Simulation summary

Calculations on CsRb2AuC4N4 (space group Cc) with r2SCAN yield an average nearest-neighbor distance around Cs (CN = 10) of 3.391 Å and an average nearest-neighbor distance around Rb (CN = 10) of 3.254 Å.